Calculated properties

DFT-PBEsol gives Li4OS5Sn2 [Cm] an average electron effective mass of 0.30 m_e.
r²SCAN+rVV10 predicts that N-Nb2O5 (+3% biaxial (100) strain at constant perpendicular cell length) has an average electron effective mass of 0.73 m_e. As measured, unstrained Nb2O5 (phase not stated) has an electron mass of 3 m_e (density-of-states).
SCAN+rVV10 gives ordered Ga0.75Al0.25P0.25As0.75 [P3m1] (ε_biax = +2% in the (10-10) plane) an average electron effective mass of 0.07 m_e.
TASK predicts that As3B5PSb [R3m] (ε_biax = -0.5% in the (0001) plane) has an average electron effective mass of 0.29 m_e.
TASK predicts that HfSSe5Sn2 [P3m1] (-1.5% [1-100] uniaxial strain) has an average electron effective mass of 0.43 m_e.
HSE06+D3(BJ) gives P2Se3 [P-3m1] an average electron effective mass of 0.10 m_e.
mTASK predicts that Al2Ge2O7 [C2/m] (under 9 GPa pressure) has an average electron effective mass of 0.42 m_e.
GLLB-SC gives AgCu3Te4Ti [I222] (-2.4% biaxial (001) strain at constant perpendicular cell length) an average electron effective mass of 0.74 m_e.
SCAN predicts that CdO4SnZn2 [Imm2] has an average electron effective mass of 0.66 m_e.
r²SCAN+rVV10 gives PbSrPBr [R3m] (+1% uniaxial strain along [1-100]) an average electron effective mass of 0.27 m_e.
DFT-PBEsol gives CdCsO6P3 [R3] an average electron effective mass of 0.89 m_e.
DFT-r2SCAN gives BiI6InK2 [R3] an average electron effective mass of 0.36 m_e.